{"compound": "Al(CH3CH(CH2)CH3)3 adsorbed on Al-terminated θ-CuAl2(001) precovered with 5.5 I per nm²", "system": "1.83 nm² cell", "method": "rev-vdW-DF2", "remark": "it may split as it lands; the search may have missed a lower arrangement of the layer", "work function change on adsorption [eV]": 0.18, "highest harmonic wavenumber of the adsorbate [cm-1]": 3002}
{"compound": "Al(Me-amd) adsorbed on Al-terminated NiAl(100)", "system": "Me-amd: N,N'-dimethylacetamidinate", "method": "rev-vdW-DF2", "work function change on adsorption (one adsorbate per 1.0 nm²) [eV]": -0.67, "highest harmonic wavenumber of the adsorbate [cm-1]": 2994}
{"compound": "Al(N(CH3)2)(Me-amd) adsorbed on Al-terminated Ni2Al3(10-11)", "system": "Me-amd: N,N'-dimethylacetamidinate", "method": "rev-vdW-DF2", "work function change on adsorption (one adsorbate per 1.93 nm²) [eV]": -0.24, "highest harmonic wavenumber of the adsorbate [cm-1]": 3002}
{"compound": "Ti(N(CH3)2)2Cl2 adsorbed on Al-terminated Al3Ti(110) precovered with 7.1 CH3 per nm²", "system": "surface cell area 1.4 nm²", "method": "rev-vdW-DF2", "remark": "an adsorbed state may be short-lived; the layer has a lower arrangement that the search missed; the layer is metastable", "work function change on adsorption [eV]": 0.17, "highest harmonic wavenumber of the adsorbate [cm-1]": 3031}
{"compound": "Al(C₂H₅)₃ on the Al-terminated (110) surface of γ-TiAl bearing 19.0 Ti atoms per nm²", "system": "surface cell area 1.37 nm²", "method": "rev-vdW-DF2", "remark": "the surface itself rearranges; the layer rearranges into a lower form than its reference; it may split as it lands", "work function change on adsorption [eV]": -0.54, "highest harmonic wavenumber of the adsorbate [cm-1]": 3000}